{"compound": "4H-SiC", "system": "migration of the oxygen interstitial, path: the lowest for long-range travel within one plane, charge -2", "method": "r2SCAN", "remark": "unreliable, as a carrier is only weakly bound; not checked against measurements", "lowest principal value of the saddle's elastic dipole less the ground state's orientation average (positive if it expands the crystal) [eV]": -5.4, "middle principal value of the saddle's elastic dipole less the ground state's orientation average (positive if it expands the crystal) [eV]": -0.3, "highest principal value of the saddle's elastic dipole less the ground state's orientation average (positive if it expands the crystal) [eV]": 13.7}